amorphous Al2O3 on amorphous InGaZnO4, Zn atom (bonded to 3 O at 1.90 to 1.92 Å; 2.7 Å from the defect's centre; 1.7 Å into the amorphous InGaZnO4 from the interface) at an O vacancy with added S (charge +6; 2.3 Å into the amorphous InGaZnO4 from the interface) in a stack; PBEsol ΔSCF on HSE06 geometries (remark: atoms' shifts narrowly missed their lab check; one small model of the interface; includes a wider rearrangement of the stack; an unsure alignment; atoms move off their sites; the passivant doesn't stay bonded at the defect); EB − ⟨EB⟩ for Zn 2p (average taken inside the amorphous InGaZnO4 without the defect): 1.48 eV; initial-state part of ΔEB(Zn 2p) w.r.t. the mean EB of interior sites in amorphous InGaZnO4 with the defect absent: 1.48 eV; Zn 2p binding energy shift arising from final-state effects, relative to the average line inside the amorphous InGaZnO4 in the absence of the defect: 0.00 eV